Calculated properties

[r²SCAN] RuPd2NiGe2 (100) [P42/nmc], 5.5 Å thick layer: mean distance to the nearest neighbour = 2.421 Å, distance between the film's outermost nuclei = 3.828 Å, shortest distance between two atoms = 2.371 Å
[HSE] YScAlN3 [P3m1]: calculated widest gap near the Fermi level = 1.035 eV, calculated gap between filled and empty levels = 1.035 eV
[r²SCAN] Hf3GeO8 [P2/m], neutral O self-interstitial, 24-atom supercell, elemental reference states: defect formation energy = 1.29 eV
[BEEF-vdW] Ca2Ti3O8 (110) [C2/m], 5.2 Å thick layer (remark: doubtful: it includes the strain energy of another functional's geometry): surface energy = 0.79 J/m²
[DD-RSH-CAM] HHgOF [P212121], S substituting for O, 1 in 8: calculated widest gap near the Fermi level = 4.148 eV, calculated gap between filled and empty levels = 4.148 eV
[TM] IrO2 [Pa-3], Cl at the O position, 1 out of 16 (remark: doubtful: it includes the strain energy of another functional's geometry): substitution energy = 2.90 eV
[PET-OMat-S (machine-learned potential)] zinc-blende ZnS [F-43m], Be substituting for Zn, 1 in 16: substitution energy = -0.33 eV
[HSE] Fe5Ir7 [Cmmm] (remark: not the ground state): net moment = 1.63 μB per atom
[GGA-PBEsol] HfUN2 [P4/mmm]: bulk modulus = 267 GPa
[rev-vdW-DF2] Ag3TeS3 [P21/m]: calculated band gap = 0.00 eV
[r²SCAN+SOC] CuGePSe [R3m]: density of states within about 0.4 eV of the Fermi level = 0.172 states/eV per atom
[HSEsol] Mg2InGa [P4/mmm], Zn at the In position, 12.5% Zn doping: density of states within about 0.4 eV of the Fermi level = 0.325 states/eV per atom
[mBEEF] Pd7SnGe2 (100) [I4/mmm], 8.0 Å thick layer: work function = 4.62 eV
[MACE-MPA-0 (machine-learned potential)] Sc2IrO6 [P42/mnm] (remark: without LO-TO splitting): top optical phonon = 697 cm⁻¹
[rMS-RPBEl] Sc3Zn4SnSi [P-6]: density of states within about 0.4 eV of the Fermi level = 0.393 states/eV per atom
[HSE] Ru5Rh (11-20) [P-6m2], 5.4 Å thick layer: work function = 4.58 eV